[ωB97M-V//ωB97X-D3(BJ)] the gas-phase abstraction BBr3 + H → BBr2 + HBr: heat of reaction ΔH at 298 K = 57.4 kJ/mol, Gibbs free energy of the products relative to the reactants at 100 °C and 1 bar = 37.4 kJ/mol, Gibbs free energy of the products relative to the reactants at 200 °C and 1 bar = 32.3 kJ/mol, Gibbs free energy of the products relative to the reactants at 300 °C and 1 bar = 27.5 kJ/mol, Gibbs free energy of the products relative to the reactants at 400 °C and 1 bar = 22.9 kJ/mol
[ωB97M(2)//PBE0-D3(BJ)] gas-phase reaction SnMe3(NiPr2) → SnMe3(NHiPr) + propene (remark: not checked against measurements): heat of reaction at 298 K (ΔH, negative if exothermic) = 64.3 kJ/mol
[r2SCAN-D4//ωB97X-D3(BJ)] gas-phase reaction Si(CH3)3(N(CH3)2) + SiF(OSiH3)3 → SiF(CH3)3 + Si(OSiH3)3(N(CH3)2), second reactant: a molecular model of a fluoride; surface modeled: silica (remark: not checked against measurements): heat of reaction ΔH at 298 K = -19.3 kJ/mol
[ωB97M(2)//PBE0-D3(BJ)] gas-phase reaction AlCl3 + HF → AlFCl2 + HCl: heat of reaction at 298 K (ΔH, negative if exothermic) = -23.6 kJ/mol
[PBE0-D3(BJ)//ωB97X-D3(BJ)] gas-phase silylation reaction TaF5 + SiH4 → Ta(SiH3)F4 + HF (remark: not checked against measurements): heat of reaction ΔH at 298 K = 161.3 kJ/mol
[PBE0-D3(BJ)//ωB97X-D3(BJ) (ωB97X-V for some structures)] gas-phase oxidative addition Ru(PhEt) + H2 → RuH2(PhEt), PhEt: ethylbenzene (remark: the same calculation in ωB97M-V missed its lab check on transition metals' reaction enthalpies): heat of reaction ΔH at 298 K = -135.0 kJ/mol
[r2SCAN-D4//PBE0-D3(BJ)] gas-phase reaction SiHMe(OEt)2 + NH3 → SiHMe(NH2)(OEt) + EtOH (remark: not checked against measurements): heat of reaction at 298 K (ΔH, negative if exothermic) = 48.9 kJ/mol
[ωB97M-V//PBE0-D3(BJ)] gas-phase reaction CH3CHCHN(CH3)CH3 → CH3CHCHNCH3 + CH3: ΔH_rxn at 298 K = 276.1 kJ/mol
[PW6B95-D3(BJ)//ωB97X-D3(BJ)] gas-phase abstraction pathway from MoOCl4 + SiH3 to MoOCl3 + SiH3Cl (remark: the same calculation in ωB97M-V missed its lab check on transition metals' reaction enthalpies): heat of reaction ΔH at 298 K = -255.0 kJ/mol
[r2SCAN-D4//PBE0-D3(BJ)] gas-phase reaction TeH(tBu) → Te + isobutane (remark: not checked against measurements; spin-orbit coupling is treated only roughly): heat of reaction at 298 K (ΔH, negative if exothermic) = 74.5 kJ/mol
[ωB97M(2)//PBE0-D3(BJ)] the gas-phase reaction SbH3 + HF → SbH2F + H2 (remark: not checked against measurements): heat of reaction at 298 K (ΔH, negative if exothermic) = -15.3 kJ/mol
[PBE0-D3(BJ)] gas-phase reaction Al(CH3CH(CH2)CH3)2(EtCp) → AlH(CH3CH(CH2)CH3)(EtCp) + CH3C(CH2)CH3 (remark: the same calculation in ωB97M-V missed its lab check): ΔH_rxn at 298 K = 109.1 kJ/mol, reaction entropy at 298 K and 1 bar = 186 J/(mol K)